DFT results

## Ca₂GaIn₈ in P4/mmm, neutral carbon at an interstitial site, 33-site supercell, all Δμ = 0 relative to the elemental phases
MACE-MPA-0 (machine-learned potential) results
E_f: 2.4 eV

## SrAuBi in F-43m, neutral Sr vacancy, 24-atom cell, from the pure elements
AM05 results
remark: doubtful: it includes the strain energy of another functional's geometry
E_f: 3.1 eV

## Co₃In₂O₈ in C2/m, neutral indium self-interstitial, 26-site supercell, all Δμ = 0 relative to the elemental phases
N12 results
remark: doubtful: it includes the strain energy of another functional's geometry
E_f: 1.2 eV

## Al₁₀CuMo in P-1, neutral antisite copper on the aluminum sublattice (next to 10 Al, 1 Cu and 1 Mo), 36-site supercell, all Δμ = 0 relative to the elemental phases
DFT (r2SCAN) results
E_f: -0.4 eV

## Pt₂SSe₇Sn₂ in P1, neutral platinum monovacancy (next to 6 Se), 36-site supercell, all Δμ = 0 relative to the elemental phases
rVV10 results
E_f: 2.9 eV

## N₃NbTa₂ in P6₃/mmc, neutral niobium monovacancy, 48-site supercell, all Δμ = 0 relative to the elemental phases
TM results
remark: doubtful: it includes the strain energy of another functional's geometry
E_f: 3.2 eV

## Au₃CuNi₂Sn₆ in P-3m1, neutral antisite copper on the gold sublattice (next to 1 Cu, 1 Ni and 6 Sn), 36-site supercell, all Δμ = 0 relative to the elemental phases
DFT-PBEsol results
E_f: 0.5 eV

## Mg2CuTeO6 in P1, neutral O vacancy (site 6 of 6), 30-atom cell, from the pure elements
hybrid DFT (HSE06) results
remark: doubtful: it includes the strain energy of another functional's geometry
E_f: 3.4 eV

## Cu₃KSe₂ in C2/m, neutral potassium self-interstitial, 36-site supercell, all Δμ = 0 relative to the elemental phases
DFT (r2SCAN) results
E_f: 1.7 eV

## Li2ThTl2S4 in C2/m, neutral Th vacancy, 36-atom cell, from the pure elements
DFT-PBEsol results
E_f: 8.1 eV

## Ga₆PSb₅ in P3m1, neutral gallium monovacancy (site 6 of 6), 36-site supercell, all Δμ = 0 relative to the elemental phases
DFT (r2SCAN) results
remark: doubtful
E_f: 2.1 eV

## CaIn₅O₈ in F-43m, neutral calcium monovacancy, 56-site supercell, all Δμ = 0 relative to the elemental phases
DFT (LDA) results
remark: doubtful: it includes the strain energy of another functional's geometry
E_f: 5.6 eV

## LaMn₄Si₄Y in P4/mmm, neutral antisite silicon on the manganese sublattice, 30-site supercell, all Δμ = 0 relative to the elemental phases
r2SCAN+rVV10 results
remark: doubtful: it includes the strain energy of another functional's geometry
E_f: 0.6 eV

## Pt₅S₅Se₄Te in P3m1, neutral oxygen at an interstitial site, 45-site supercell, all Δμ = 0 relative to the elemental phases
r2SCAN+D3(BJ)-ATM results
E_f: -1.0 eV

## CdHgTe2 in P3121, neutral Cu interstitial, 36-atom cell, from the pure elements
mBEEF results
remark: doubtful: it includes the strain energy of another functional's geometry
E_f: 1.4 eV

## CaRh₃Sn₂ in P6mm, neutral calcium monovacancy, 36-site supercell, all Δμ = 0 relative to the elemental phases
PET-MAD-S 1.6 (machine-learned potential) results
remark: doubtful
E_f: 3.7 eV

## BrClK₆O₂ in Cmmm, neutral lithium at an interstitial site, 30-site supercell, all Δμ = 0 relative to the elemental phases
vdW-DF2 results
remark: doubtful: it includes the strain energy of another functional's geometry
E_f: 0.1 eV

## BaO₁₂Sc₂Se₄ in P-1, neutral selenium self-interstitial, 38-site supercell, all Δμ = 0 relative to the elemental phases
DFT (r2SCAN) results
E_f: 2.5 eV

## Ca₂GeIr₂Si in P4mm, neutral iridium monovacancy, 24-site supercell, all Δμ = 0 relative to the elemental phases
DFT (r2SCAN) results
E_f: 1.9 eV

## Bi3O4Br in P4/mmm, neutral Bi vacancy (8-fold site), 32-atom cell, from the pure elements
DFT-PBEsol results
E_f: 6.1 eV

## AlB2-type HfB2 in P6/mmm, neutral B vacancy, 24-atom cell, Hf-rich
SCAN results
remark: doubtful: it includes the strain energy of another functional's geometry
E_f: 2.3 eV

## Au₄Ta in C2/m, neutral hydrogen at an interstitial site, in the gold-rich limit, using a cell of 30 atoms
r2SCAN+SOC results
remark: doubtful: it includes the strain energy of another functional's geometry
E_f: 0.9 eV

## NiS₆Ta₂, neutral sulfur monovacancy (next to 1 Ni) in a sheet, 27-site supercell, all Δμ = 0 relative to the elemental phases
SOGGA results
remark: doubtful: it includes the strain energy of another functional's geometry
E_f: 2.5 eV

## BaMgAu2Ga in I-4m2, neutral Au vacancy, 25-atom cell, from the pure elements
r2SCAN+D3(BJ) results
E_f: 1.6 eV

## Hf₆NS in P-31c, neutral nitrogen monovacancy, 32-site supercell, all Δμ = 0 relative to the elemental phases
hybrid DFT (HSE06) results
remark: doubtful: it includes the strain energy of another functional's geometry
E_f: 3.7 eV

## ordered Mg₀.₇₅Zn₀.₂₅O in C2/m, neutral antisite zinc on the magnesium sublattice (site 2 of 3), 32-site supercell, all Δμ = 0 relative to the elemental phases
DFT (r2SCAN) results
E_f: 2.7 eV

## AsAu₃Ba₂Sn₄ in P-4m2, neutral barium monovacancy, 30-site supercell, all Δμ = 0 relative to the elemental phases
DFT (r2SCAN) results
remark: doubtful
E_f: 3.7 eV

## AlB₈Mg₂Ta in P6/mmm, neutral antisite aluminum on the tantalum sublattice, 48-site supercell, all Δμ = 0 relative to the elemental phases
revTPSS results
remark: doubtful: it includes the strain energy of another functional's geometry
E_f: 2.3 eV

## Y8CTe3S3 in R-3m, neutral H interstitial, 30-atom cell, from the pure elements
hybrid DFT (HSE06) results
remark: doubtful: it includes the strain energy of another functional's geometry
E_f: -0.6 eV

## Ge₂S₉SeSn₈ in P1, neutral sulfur monovacancy (site 9 of 9), 40-site supercell, all Δμ = 0 relative to the elemental phases
DFT-PBEsol results
E_f: 2.2 eV

## GaInSe₃TeZn in P1, neutral selenium self-interstitial, 35-site supercell, all Δμ = 0 relative to the elemental phases
DFT (LDA) results
remark: doubtful: it includes the strain energy of another functional's geometry
E_f: 1.0 eV

## ScZrSi in P-62m, neutral Zr vacancy, 27-atom cell, from the pure elements
r2SCAN+SOC results
remark: doubtful: it includes the strain energy of another functional's geometry
E_f: 2.8 eV